Experimentally, ZrIr (Pm-3m) has a = 3.318 Å (B2). ZrIr (Pm-3m) was studied in vdW-DF2, where its lattice constant a equals 3.384 Å.
In experiments on NaBr (Fm-3m), a = 5.96 Å (cubic, single crystal). Within r²SCAN+rVV10, rock-salt NaBr (Fm-3m) is found to have a lattice constant a of 5.897 Å.